Task: estimate the DFT-PBE result for CaTiO2Te [P3m1].
Answer: elastic constant C33 130.4 GPa, elastic constant C44 42.29 GPa, Poisson's ratio (Hill average) 0.343, longitudinal speed of sound in a polycrystal 5.021 km/s, transverse speed of sound in a polycrystal 2.454 km/s and elastic Debye temperature 320.7 K

Q: What does DFT-PBEsol give for HgZnS2 [P3m1]?
A: The elastic constant C33 is 126.2 GPa, the elastic constant C44 is 19.93 GPa, the Poisson's ratio (Hill average) is 0.349, the longitudinal speed of sound in a polycrystal is 3.947 km/s, the transverse speed of sound in a polycrystal is 1.901 km/s and the elastic Debye temperature is 226.7 K.

Q: What does DFT-PBE give for lonsdaleite-type elemental tin?
A: The elastic constant C33 is 78.31 GPa, the elastic constant C44 is 17.39 GPa, the Poisson's ratio (Hill average) is 0.255, the Vickers hardness (empirical estimate) is 3.209 GPa, the longitudinal speed of sound in a polycrystal is 3.469 km/s and the transverse speed of sound in a polycrystal is 1.990 km/s.
Experiment gives Sn (I41/amd) a Vickers hardness of 0.05 GPa and a longitudinal speed of sound of 3380 m/s (293 K). Experiment gives Sn (tetragonal, I41/amd) a Poisson's ratio of 0.33 (298 K). Experiment gives Sn (β-Sn (white), I41/amd) a transverse speed of sound of 1650 m/s (293 K).

Q: What does DFT-PBEsol give for InScO3 [R-3]?
A: The elastic constant C33 is 233.0 GPa, the elastic constant C44 is 72.39 GPa, the Poisson's ratio (Hill average) is 0.320, the longitudinal speed of sound in a polycrystal is 6.938 km/s, the transverse speed of sound in a polycrystal is 3.569 km/s and the elastic Debye temperature is 517.2 K.

Q: What does DFT-PBEsol give for BaSrHfPbO6 [P42/mmc]?
A: The elastic constant C33 is 289.4 GPa and the elastic constant C44 is 68.80 GPa.

Task: estimate the DFT-PBE result for defect chalcopyrite cadmium gallium telluride.
Answer: elastic constant C33 40.02 GPa, elastic constant C44 21.53 GPa, Poisson's ratio (Hill average) 0.248, longitudinal speed of sound in a polycrystal 2.911 km/s, transverse speed of sound in a polycrystal 1.686 km/s and elastic Debye temperature 172.5 K

Q: What does DFT-PBEsol give for In2GaP2As [I-4m2]?
A: The elastic constant C33 is 99.40 GPa, the elastic constant C44 is 43.96 GPa, the Poisson's ratio (Hill average) is 0.283, the Vickers hardness (empirical estimate) is 5.170 GPa, the longitudinal speed of sound in a polycrystal is 4.779 km/s and the transverse speed of sound in a polycrystal is 2.631 km/s.

Q: What does DFT-PBEsol give for lanthanum yttriate [P3m1]?
A: The elastic constant C33 is 151.9 GPa, the elastic constant C44 is 72.10 GPa, the Poisson's ratio (Hill average) is 0.363, the longitudinal speed of sound in a polycrystal is 5.459 km/s, the transverse speed of sound in a polycrystal is 2.528 km/s and the elastic Debye temperature is 346.7 K.

Task: estimate the DFT-PBEsol result for wurtzite CdTe [P63mc].
Answer: elastic constant C33 71.97 GPa, elastic constant C44 11.86 GPa, Poisson's ratio (Hill average) 0.348, longitudinal speed of sound in a polycrystal 3.211 km/s, transverse speed of sound in a polycrystal 1.551 km/s and elastic Debye temperature 160.3 K
In experiments on CdTe (sphalerite, F-43m), the Debye temperature is 158 K (best fit to thermal property data). In experiments on CdTe (zincblende, F-43m), the Poisson's ratio is 0.41, the longitudinal speed of sound is 3.35 km/s and the transverse speed of sound is 1.7 km/s (300 K).

Q: What does PBE+D3(BJ) give for SnNbS2Se2 [P3m1]?
A: The elastic constant C33 is 43.92 GPa, the elastic constant C44 is 11.07 GPa and the Poisson's ratio (Hill average) is 0.244.

Q: What does DFT-PBE give for Sn3Ge3P8 [R3]?
A: The elastic constant C33 is 105.5 GPa and the elastic constant C44 is 17.71 GPa.

Q: What does DFT (LDA) give for tungsten(IV) sulfide [P-3m1]?
A: The elastic constant C33 is 58.87 GPa and the elastic constant C44 is 27.25 GPa.

Task: estimate the DFT-PBE result for MgCd2Se3 [P63mc].
Answer: elastic constant C33 73.04 GPa, elastic constant C44 13.07 GPa, Poisson's ratio (Hill average) 0.350, longitudinal speed of sound in a polycrystal 3.730 km/s, transverse speed of sound in a polycrystal 1.790 km/s and elastic Debye temperature 195.3 K

Task: estimate the DFT (LDA) result for SnGe2Se3 [P3m1].
Answer: elastic constant C33 58.26 GPa, elastic constant C44 42.97 GPa, Poisson's ratio (Hill average) 0.237, longitudinal speed of sound in a polycrystal 3.945 km/s, transverse speed of sound in a polycrystal 2.316 km/s and elastic Debye temperature 269.4 K

Q: What does RPBE give for Mg2CdZnSe4 [R-3m]?
A: The elastic constant C33 is 107.8 GPa, the elastic constant C44 is 33.93 GPa, the Poisson's ratio (Hill average) is 0.257, the longitudinal speed of sound in a polycrystal is 4.593 km/s, the transverse speed of sound in a polycrystal is 2.627 km/s and the elastic Debye temperature is 308.8 K.

Q: What does DFT-PBE give for LiBiSn2O6 [P4/mmm]?
A: The elastic constant C33 is 272.6 GPa, the elastic constant C44 is 51.65 GPa, the Poisson's ratio (Hill average) is 0.301, the longitudinal speed of sound in a polycrystal is 5.901 km/s, the transverse speed of sound in a polycrystal is 3.149 km/s and the elastic Debye temperature is 440.4 K.

Task: estimate the r2SCAN+rVV10 result for aluminum monophosphide [P-6m2] (remark: doubtful: it relaxed to a cell whose proportions differ from the given one's by over 8%).
Answer: elastic constant C33 18.73 GPa, elastic constant C44 11.71 GPa and Poisson's ratio (Hill average) 0.312

Q: What does DFT-PBE give for CaMg2As2 [P-3m1]?
A: The elastic constant C33 is 85.76 GPa, the elastic constant C44 is 38.26 GPa, the Poisson's ratio (Hill average) is 0.211, the longitudinal speed of sound in a polycrystal is 5.418 km/s, the transverse speed of sound in a polycrystal is 3.278 km/s and the elastic Debye temperature is 375.4 K.

Q: What does SCAN give for PbAl2ZrO6 [P4/mmm]?
A: The elastic constant C33 is 374.2 GPa, the elastic constant C44 is 151.7 GPa, the Poisson's ratio (Hill average) is 0.236, the longitudinal speed of sound in a polycrystal is 7.457 km/s, the transverse speed of sound in a polycrystal is 4.384 km/s and the elastic Debye temperature is 670.0 K.

Q: What does DFT-PBEsol give for TaNb2CN2 [P-6m2]?
A: The elastic constant C33 is 819.6 GPa, the elastic constant C44 is 178.8 GPa, the Drude plasma energy (mean over directions) is 3.984 eV, the Drude plasma energy (in the basal plane) is 4.707 eV, the Drude plasma energy (along c) is 1.817 eV and the resistivity times mean free path, ρλ (mean over directions) is 13.61 10⁻¹⁶ Ω m².

Q: What does WC give for TiP-type zirconium monoarsenide?
A: The elastic constant C33 is 216.9 GPa, the elastic constant C44 is 119.0 GPa, the Poisson's ratio (Hill average) is 0.269, the longitudinal speed of sound in a polycrystal is 5.746 km/s, the transverse speed of sound in a polycrystal is 3.231 km/s and the elastic Debye temperature is 393.8 K.

Q: What does DFT (LDA) give for InAlNSb [R3m]?
A: The elastic constant C33 is 150.4 GPa, the elastic constant C44 is 24.35 GPa, the Poisson's ratio (Hill average) is 0.356, the longitudinal speed of sound in a polycrystal is 4.418 km/s, the transverse speed of sound in a polycrystal is 2.091 km/s and the elastic Debye temperature is 254.6 K.

Task: estimate the revPBE result for BaBe3O4 [P-62c].
Answer: elastic constant C33 244.7 GPa, elastic constant C44 52.99 GPa, Poisson's ratio (Hill average) 0.256, longitudinal speed of sound in a polycrystal 7.269 km/s, transverse speed of sound in a polycrystal 4.161 km/s and elastic Debye temperature 614.4 K

Task: estimate the DFT-PBE result for Na3Li3Bi2 [P3m1].
Answer: elastic constant C33 47.75 GPa and elastic constant C44 7.75 GPa

Task: estimate the DFT-PBE result for Na2TaNbO6 [R3].
Answer: elastic constant C33 196.3 GPa and elastic constant C44 43.27 GPa

Q: What does DFT-PBEsol give for YSc2GaN4 [I4/mmm] (in the unit cell of YSc2InN4)?
A: The elastic constant C33 is 208.6 GPa, the elastic constant C44 is 121.6 GPa, the Poisson's ratio (Hill average) is 0.226, the longitudinal speed of sound in a polycrystal is 7.440 km/s, the transverse speed of sound in a polycrystal is 4.426 km/s and the elastic Debye temperature is 630.7 K.

Q: What does rev-vdW-DF2 give for 2H-tungsten(IV) telluride?
A: The elastic constant C33 is 46.87 GPa, the elastic constant C44 is 21.14 GPa and the Poisson's ratio (Hill average) is 0.177.

Q: What does DFT-PBE give for manganese disilicide [I4/mcm]?
A: The elastic constant C33 is 363.1 GPa, the elastic constant C44 is 95.12 GPa, the Poisson's ratio (Hill average) is 0.240, the longitudinal speed of sound in a polycrystal is 8.275 km/s, the transverse speed of sound in a polycrystal is 4.840 km/s and the elastic Debye temperature is 687.7 K.

Q: What does rev-vdW-DF2 give for B2NP [P-6m2]?
A: The elastic constant C33 is 34.51 GPa and the elastic constant C44 is 10.58 GPa.

Task: estimate the DFT-PBEsol result for Ag2Cu2SeTe [P4mm].
Answer: elastic constant C33 123.2 GPa, elastic constant C44 7.06 GPa, Poisson's ratio (Hill average) 0.428, longitudinal speed of sound in a polycrystal 3.487 km/s, transverse speed of sound in a polycrystal 1.236 km/s and elastic Debye temperature 159.3 K

Q: What does PW91 give for ScInN2 [R-3m]?
A: The elastic constant C33 is 336.8 GPa, the elastic constant C44 is 80.85 GPa, the Poisson's ratio (Hill average) is 0.256, the longitudinal speed of sound in a polycrystal is 7.085 km/s, the transverse speed of sound in a polycrystal is 4.059 km/s and the elastic Debye temperature is 580.4 K.

Q: What does DFT-PBEsol give for La2O3 [P-4m2]?
A: The elastic constant C33 is 162.9 GPa, the elastic constant C44 is 24.37 GPa, the Poisson's ratio (Hill average) is 0.324, the longitudinal speed of sound in a polycrystal is 5.004 km/s, the transverse speed of sound in a polycrystal is 2.554 km/s and the elastic Debye temperature is 324.3 K.
When La2O3 (P-3m1) is measured, the Debye temperature is 433 K.